Computed values

Compound; Symmetry; Case; Theory; Remark; Surface energy [J/m²]
trigonal Ni2LaMgAs2 (11-20) surface; P-3m1; thickness t = 8.2 Å; r2SCAN; -; 1.09
orthorhombic Mo2C (110) surface; -; thickness t = 7.4 Å; SevenNet-l3i5 (machine-learned potential); -; 3.35
orthorhombic Nb2Hf2CN2 (100) surface; Imm2; thickness t = 11.0 Å; PBEsol; -; 1.84
orthorhombic W2TaTi (010) surface; Imm2; thickness t = 9.0 Å; EAM (force field); -; 2.03
rhombohedral GaNb2C (11-20) surface; R-3m; thickness t = 6.2 Å; PBEsol; -; 2.63
V5Al3; I-4m2; (100) surface, 9.2 Å film; PET-OMAD-S (machine-learned potential); -; 2.22
cubic Ga12Mg (001) surface; Im-3; thickness t = 7.7 Å; PET-OMat-S (machine-learned potential); -; 0.41
Ti2MoAu; P4/mmm; (110) surface, 6.8 Å film; HSEsol; doubtful: it includes the strain energy of another functional's geometry; 2.29